{"formula": "Ta₄Mo₃", "sg": "I4/mmm, tetragonal", "xc": "r2SCAN", "DOS(EF) [per eV per atom]": 0.88}
{"formula": "HfPd₂Zn₃", "sg": "P6/mmm, hexagonal", "xc": "r2SCAN", "DOS(EF) [per eV per atom]": 0.57}
{"formula": "hcp Ag", "sg": "P63/mmc", "xc": "r2SCAN", "DOS(EF) [per eV per atom]": 0.27}
{"formula": "MgAu₂Zn₃", "sg": "Immm, orthorhombic", "xc": "r2SCAN", "DOS(EF) [per eV per atom]": 0.29}
{"formula": "CoPd12Au3", "sg": "P4/mmm", "xc": "r2SCAN", "DOS(EF) [per eV per atom]": 0.96}
{"formula": "Ni5Zn", "sg": "C2/m", "xc": "r2SCAN", "DOS(EF) [per eV per atom]": 0.95}
{"formula": "Ca₂Ag₃Ga", "sg": "Cm, monoclinic", "xc": "r2SCAN", "DOS(EF) [per eV per atom]": 0.55}
{"formula": "La₂YP₃", "sg": "I4/mmm, tetragonal", "xc": "r²SCAN+rVV10", "DOS(EF) [per eV per atom]": 0.038}